Calculated properties

a-InGaZnO4, Ga atom (neighbours O at 1.79, 1.85, 1.86 and 1.89 Å; nearest metal Zn at 2.83 Å; 3.77 Å from the defect) at interstitial H (charge +1; as a hydroxyl; nearest metals Ga at 2.4 Å, Zn at 2.4 Å, Zn at 2.5 Å, Zn at 2.8 Å and Ga at 2.9 Å) by r2SCAN (remark: not checked against measurements; a learned potential made the glass; without the cell's charged background, about 0.2 eV higher per unit of positive charge; with the core hole its sign may differ) => initial-state Ga 1s core-level binding energy shift relative to the Ga average in the defect-free film 0.38 eV, initial-state Ga 1s core-level shift (CLS) from the same atom's binding energy in the pristine structure 0.26 eV
amorphous 1:2:1 indium-gallium-zinc oxide, Ga atom (bonded to 4 O; 3.67 Å from the defect) at interstitial H (charge +1; as a hydroxyl; nearest metals Zn at 2.5 Å, Zn at 2.5 Å, Zn at 2.5 Å, Ga at 3.2 Å and Ga at 3.2 Å) by r2SCAN (remark: not checked against measurements; a learned potential made the glass; without the cell's charged background, about 0.2 eV higher per unit of positive charge; with the core hole its sign may differ) => initial-state Ga 1s core-level binding energy shift relative to the Ga average in the defect-free film -0.09 eV, initial-state Ga 1s core-level shift (CLS) from the same atom's binding energy in the pristine structure -0.03 eV
amorphous 2:1:1 indium-gallium-zinc oxide, Ga atom (bonded to 4 O; 3.86 Å from the defect) at an O vacancy holding one H (charge -1; as H on metal; the missing O was bonded to 3 In and 1 Zn; nearest metals Zn at 1.9 Å, In at 2.2 Å, In at 2.2 Å, In at 2.8 Å and Zn at 3.5 Å) by r2SCAN (remark: not checked against measurements; a learned potential made the glass; it may ionize in a larger cell; metals trap two of the electrons, and in HSE06 such forms are almost never as stable as charge +1; without the cell's charged background, about 0.2 eV higher per unit of positive charge; with the core hole its sign may differ) => initial-state Ga 1s core-level binding energy shift relative to the Ga average in the defect-free film -0.17 eV, initial-state Ga 1s core-level shift (CLS) from the same atom's binding energy in the pristine structure -0.24 eV
a-Ga2O3, Ga atom (bonded to 4 O; 3.92 Å from the defect) at an O vacancy holding one H (charge +1; as H on metal; the missing O was bonded to 4 Ga; nearest metals Ga at 1.8 Å, Ga at 2.1 Å, Ga at 2.2 Å, Ga at 2.3 Å and Ga at 3.4 Å) by r2SCAN (remark: not checked against measurements; a learned potential made the glass; without the cell's charged background, about 0.2 eV higher per unit of positive charge; with the core hole its sign may differ) => initial-state Ga 1s core-level binding energy shift relative to the Ga average in the defect-free film -0.29 eV, initial-state Ga 1s core-level shift (CLS) from the same atom's binding energy in the pristine structure 0.15 eV
amorphous In-Ga-Zn oxide (In:Ga:Zn = 1:3:2), Ga atom (bonded to 4 O; 3.33 Å from the defect) at interstitial H (charge +1; as a hydroxyl; nearest metals Ga at 2.3 Å, Zn at 2.4 Å, Zn at 2.7 Å, Zn at 2.7 Å and Ga at 3.2 Å) by r2SCAN (remark: not checked against measurements; a learned potential made the glass; without the cell's charged background, about 0.2 eV higher per unit of positive charge; with the core hole its sign may differ) => initial-state Ga 1s core-level binding energy shift relative to the Ga average in the defect-free film 0.04 eV, initial-state Ga 1s core-level shift (CLS) from the same atom's binding energy in the pristine structure 0.06 eV